Computed values

r2SCAN run on an O vacancy with added N near the interface of amorphous Al2O3 on amorphous InGa3Zn2O8, 5.2 Å into the amorphous Al2O3 from interface 1 (remark: one site in one model; a lower structure may be missing; includes a wider rearrangement of the stack; not checked against measurements) finished: binding energy with respect to atomic N (positive = exothermic binding), q = +2 → +2 = 2.30 eV
HSE06 run on ferroelectric orthorhombic HfO2, La_Hf-H_i pair, charge -1, spin 1/2, about C1 symmetry, nucleus: La with 8 O at 2.26 to 3.02 Å and 1 H at 2.34 Å, part of the defect, 2.34 Å from the atom with the most spin (remark: this charge is never the stable one; the electron may be partly the host's own; the isotropic part lacks core polarization) finished: ¹³⁹La A-tensor principal component (smallest in magnitude) = -0.45 MHz, principal ¹³⁹La hyperfine coupling of second-largest magnitude = -12.5 MHz, lanthanum-139 principal hyperfine constant A_zz (largest in magnitude) = -13.1 MHz
BEEF-vdW on rev-vdW-DF2 geometries run on bare Al(111), ordered monolayer of the thiol C10H5F17S (R-SH → RS* + ½ H2, R = 1H,1H,2H,2H-perfluorodecyl) (remark: this kind of calculation missed its lab check) finished: coverage Γ of lowest E per molecule (tested at 2.42, 2.9 and 3.63) = 3.63 molecules/nm²
r2SCAN run on vacant Si site near the interface between a SiO2 overlayer and Si0.75Ge0.25(001) constrained to the in-plane lattice of Si, 0.9 Å from interface 1 on the Si0.75Ge0.25 side, 2×O + 2×Si neighbours, ε_F at the Si0.75Ge0.25 VBM, vs. Si (remark: one site in one model; includes a wider rearrangement of the stack; its rebonding leaves an atom further out short of a bond; not checked against measurements) finished: E_form(q = -2) = 2.77 eV
r2SCAN run on PbZrO3 (Pbam), Au on Pb's site, on the 4h site with 8 O neighbours at a mean 2.73 Å finished: QTAIM charge of the Au atom with the defect in the +3 charge state = 1.09 e, QTAIM charge of the Au atom with the defect in the +1 charge state = 1.07 e, QTAIM charge of the Au atom with the defect in the -1 charge state = 0.39 e, QTAIM charge of the Au atom with the defect in the -3 charge state = -0.61 e
RPBE-D3(0) on r2SCAN+rVV10 geometries run on one F atom on unsupported pristine monolayer MoS2 in the 1H phase (remark: r2SCAN+rVV10 missed the one such barrier measured; bonds of the sheet break open; the atom probably desorbs more easily than it passes; partly strain, at r2SCAN+rVV10's lattice constant) finished: ΔE‡ for passage through the sheet (from the landing site) = 3.52 eV
B2GP-PLYP-D3(BJ)//ωB97X-D3(BJ) run on gas-phase dissociative ionization e⁻ + Zr(OMe)4(NCMe) → Zr(OMe)4⁺ + MeCN + 2 e⁻, NCMe: acetonitrile (remark: not checked against measurements) finished: thermochemical threshold at 0 K = 9.33 eV
optB86b-vdW on r2SCAN geometries run on NbC (Fm-3m, cubic), Pd_Nb, chemical potentials bounded by the elemental phases or spontaneous vacancy formation, competing compounds not considered (remark: not checked against measurements) finished: heat of solution of bulk palladium at the Nb-rich limit = 3.40 eV, heat of solution of bulk palladium at the C-rich limit = 3.27 eV
LAK on r2SCAN geometries run on amorphous InGaZnO4 (cooled at 3 K/ps), Zn atom (bonded to 4 O; 3.55 Å from the defect) at an O vacancy (charge 0; the missing O was bonded to 2 In and 1 Ga; nearest metals In at 1.4 Å, In at 2.3 Å, Ga at 2.4 Å, In at 3.1 Å and Zn at 3.2 Å) (remark: such values missed their lab check; a learned potential made the glass) finished: electric quadrupole interaction constant C_Q(⁶⁷Zn) = 18.4 MHz
RPBE//rev-vdW-DF2 run on loss of one F atom from adsorbed SiF3CH3 to the surface, forming SiF2CH3* and F*, on Si-terminated Mo5Si3(110) (remark: the reactant is unbound in this method, so this means little) finished: activation energy (E_a) relative to the adsorbed reactant state = 1.26 eV
PBEsol on HSE06 geometries run on cubic In2O3, Al_In-N_O pair, charge +2, spin 1/2, on the In site with 6 O at a mean 2.19 Å, about C1 symmetry, nucleus: O with 1 Al at 1.96 Å and 3 In at 2.17 to 2.22 Å, 2.82 Å from the atom with the most spin finished: isotropic hyperfine interaction with the oxygen-17 nucleus = -9.13 MHz, anisotropic part b of the ¹⁷O hyperfine interaction (A∥ = a_iso + 2b) = -4.66 MHz, ¹⁷O quadrupolar coupling constant C_Q = -1.15 MHz, site spin magnetisation (Voronoi-cell integration) = 0.029 electrons
optB88-vdW//rev-vdW-DF2 run on N2H4* → NH2NH* + H* on Ru(10-15) precovered with 2.2 tmm nm⁻², 1.35 nm² cell, tmm: trimethylenemethane (remark: the same calculation in rev-vdW-DF2 missed its lab check on clean surfaces' barriers; the layer rearranges into a lower form than its reference; the layer has a lower arrangement that the search missed; counts from the reactant's rearranged layer; the search may have missed a lower arrangement of the layer) finished: activation energy (E_a) relative to the adsorbed reactant state = 0.64 eV, transition-state energy relative to the separately adsorbed products = 1.10 eV
HSE06 on r2SCAN geometries run on InAlP2 (P-4m2) with Si on 12.5% of the Al sites (1.4×10²¹ cm⁻³), ordered alloy, periodic array of neutral dopants, at the undoped r2SCAN lattice, no spin-orbit coupling (remark: not checked against measurements) finished: number of free electrons per dopant atom = 1, calculated intrinsic band gap of the host material = 2.266 eV
rev-vdW-DF2 run on CH3C(CH3)CH3 adsorbed on Al-terminated NiAl(100) (remark: this method missed its lab check) finished: ΔE_form (ref. CH4(g) and H2(g)) = 1.61 eV
r2SCAN+rVV10 run on a-Si3N4 with 4.3 NH2/nm² and 4.3 NH/nm², etch step (*N)3Si(NH2) + HF(g) → (*N)3SiF + NH3(g) (HF replacing NH2, with a neighbouring group of the surface as the proton's relay), initial d(Si-N) = 1.73, 1.73, 1.79, 1.79 Å at the reacting Si, 1.73 Å bond broken, cell area 1.16 nm² (remark: one patch of a glass that a learned potential made; one site of one small amorphous model; the surface is metastable, as it has a lower form) finished: ZPE(TS) − ZPE(adsorbed reactant) = 0.08 eV, transition-state ZPVE relative to that of the separated reactants = 0.14 eV, ZPE correction to E_ads (before reaction) = 0.07 eV
PW6B95-D3(BJ)//ωB97X-D3(BJ) run on product-complex minimum on the gas-phase potential energy surface for the protolysis Ni(CH2CHCH2)2 + CH3SH → Ni(CH2CHCH2)(CH3S) + CH3CHCH2, S = 0 (remark: not checked against measurements) finished: enthalpy relative to the separated reactants at 298 K = -64.6 kJ mol⁻¹